First-principles data

Crystal, Case, Method, Remark, Calculated mean energy of the Sn s level in the gap (above the valence band edge) [eV], Calculated bottom of the Sn s level in the gap (above the valence band edge) [eV], Calculated top of the Sn s level in the gap (above the valence band edge) [eV], Filling of the Sn s level in the gap [%], Share on Sn of the Sn s level in the gap [%]
"InGaZnO4:Sn (R3m, 25% substitution on the Zn site, [Sn] = 3.1×10²¹ cm⁻³)", "non-SOC calculation, crystal with distinct Ga and Zn layers, ordered array of charge-neutral dopants, local symmetry C_s, undoped lattice constants from r2SCAN", HSE06 on r²SCAN geometries, "not checked against measurements; the host is distorted throughout the cell; another form is close in energy, and other methods may prefer it; the valence band edge is ill-defined", 2.75, 2.57, 2.96, 100, 34